{"compound": "ordered Zr0.5Ti0.5S2", "space_group": "P-3m1, #164", "method": "PBEsol0", "theoretical direct gap Eg,dir [eV]": 1.789}
{"compound": "ordered CdI0.5Cl1.5", "space_group": "Cm, #8", "method": "HSE", "theoretical direct gap Eg,dir [eV]": 3.399}
{"compound": "Sn3PtS8", "space_group": "R-3m, #166", "method": "GAM", "theoretical direct gap Eg,dir [eV]": 1.361}
{"compound": "InCdSbSe", "space_group": "R3m, #160", "method": "HLE17", "theoretical direct gap Eg,dir [eV]": 0.176}
{"compound": "SrNaTeI", "space_group": "R3m, #160", "method": "GGA-PBEsol", "theoretical direct gap Eg,dir [eV]": 2.521}
{"compound": "Ruddlesden-Popper Ba2SnO4", "space_group": "I4/mmm", "method": "GW (G0W0 from PBEsol)", "theoretical direct gap Eg,dir [eV]": 4.671}
{"compound": "HgZn4Te5", "space_group": "I-4m2", "system": "at 4 GPa", "method": "HSE", "theoretical direct gap Eg,dir [eV]": 1.858}
{"compound": "MgY2SnO6", "space_group": "R-3", "method": "HSE", "theoretical direct gap Eg,dir [eV]": 5.934, "direction-averaged hole mass mh (harmonic mean) [m_e]": 1.744}